Calculated properties

PBEsol gives Si: the Si(001) surface with 3 Ge and 2 H added, and 1 Si removed, structure e8eda5 a relative energy (starting structure = 0) of 1.02 eV.